First-principles data

When RbLi2AsBr6 (R-3) is calculated with GAM (remark: doubtful: it includes the strain energy of another functional's geometry), the formation energy is -1.14 eV/atom.
We ran AM05 on ScAuSi (F-43m) and found that its formation energy is -0.70 eV/atom.
When Sr2SnPbO6 (Cm) is calculated with BLYP (remark: doubtful: it includes the strain energy of another functional's geometry), the formation energy is -1.91 eV/atom.
We ran DFT-r2SCAN on Ga2Al3P2As3 (R3m) and found that its formation energy is -0.59 eV/atom.
We ran DFT-r2SCAN on AgIn2AlF6 (Fm-3m) and found that its formation energy is -2.49 eV/atom.
We ran PBEsol+D3(BJ) on La3Au3SbAs2H3 (R3) (remark: doubtful: it includes the strain energy of another functional's geometry) and found that its formation energy is -0.82 eV/atom.
When Pb3Ge2Sn (Imm2) is calculated with AM05, the formation energy is 0.26 eV/atom.
When WMoRhRu (Pmmm) is calculated with DFT-PBEsol, the formation energy is -0.08 eV/atom.
When Mg2CdZn3Se6 (P3m1) is calculated with DFT-r2SCAN, the formation energy is -1.02 eV/atom.
We ran DFT-r2SCAN on BePb2S3 (Immm) and found that its formation energy is -0.51 eV/atom.
We ran BLYP on ordered Cd0.2Zn0.8Se0.2Te0.8 (R3m) (remark: doubtful: it includes the strain energy of another functional's geometry) and found that its formation energy is -0.54 eV/atom.
We ran DFT-PBEsol on BaZn3In (I4mm) and found that its formation energy is -0.22 eV/atom.
We ran DFT-r2SCAN on LuRh3B2 (P6/mmm) and found that its formation energy is -0.77 eV/atom.
We ran PET-OMat-S (machine-learned potential) on ordered CaSn2Se0.5S2.5 (Cmmm) and found that its formation energy is -0.97 eV/atom.
When Rb4GaI5 (I4) is calculated with MACE-MPA-0 (machine-learned potential), the formation energy is -1.40 eV/atom.
When Ti4WIn3 (P4/mmm) is calculated with DFT (LDA) (remark: doubtful: it includes the strain energy of another functional's geometry), the formation energy is -0.20 eV/atom.
When Zr2Te (P-3m1) is calculated with RPA@r2SCAN, the formation energy is -0.57 eV/atom.
We ran optB88-vdW on InGa2Al3N6 (P3m1) and found that its formation energy is -1.02 eV/atom.
When Rb2HfIBr5 (I4mm) is calculated with DFT-r2SCAN, the formation energy is -1.92 eV/atom.
We ran WC on PbSi4O9 (C2) (remark: doubtful: it includes the strain energy of another functional's geometry) and found that its formation energy is -2.51 eV/atom.
When WVSiGe3 (Amm2) is calculated with PET-OMAD-S (machine-learned potential), the formation energy is -0.20 eV/atom.
We ran DFT (LDA) on AuIn5S4Se4 (P-42m) (remark: doubtful: it includes the strain energy of another functional's geometry) and found that its formation energy is -0.47 eV/atom.
We ran DFT-HSE06 on zinc-blende MgSe (F-43m) (remark: doubtful: it includes the strain energy of another functional's geometry) and found that its formation energy is -1.42 eV/atom. In experiments on MgSe (phase not stated), the formation enthalpy is -272.9 kJ/mol.
We ran DFT-r2SCAN on Ti4O (Pm-3m) and found that its formation energy is -1.20 eV/atom.